optB88-vdW gives a neutral Ge vacancy (site 2 of 2) in Si3CGe2 [P3m1] (24-atom cell, from the pure elements) (remark: doubtful: it includes the strain energy of another functional's geometry) an E_f of 1.09 eV.
DFT-r2SCAN gives a slab cut parallel to the (11-20) plane of ZrWC2 (thickness ≈ 9 Å, indices referred to the ordered cell) a work function of 3.80 eV.
DFT-PBE gives Zn7Hg2S3Te6 [Cm, #8] a mixing energy relative to Hg3STe2 and Zn3STe2 in the P3m1 structure of 7.673 meV per atom.
DFT-PBEsol predicts that the (11-20) surface of PbCdTe2 [R-3m] (11.2 Å film) has a near-Fermi-level density of states (DOS, window half-width ≈ 0.2 eV) of 0.108 states/eV per atom.
PBE+D3(BJ) predicts that the (010) surface of ordered AlP0.75As0.25 [Cm, #8] (t_film = 5.9 Å) has a valence band maximum below the vacuum level of 5.30 eV.
optB88-vdW gives S-site Cl (next to 3 W) in NbWS4 [P-6m2, #187] (1 in every 16 substituted) (remark: doubtful: it includes the strain energy of another functional's geometry) a substitution energy of 0.90 eV.
MACE-MPA-0 (machine-learned potential) predicts that TaW [C2/m, #12] has an atomic volume of 17.1 A^3/atom.
PET-OMAD-S (machine-learned potential) gives Ga4Al2SbAs5 [Cm] an atomic volume of 23.7 A^3/atom.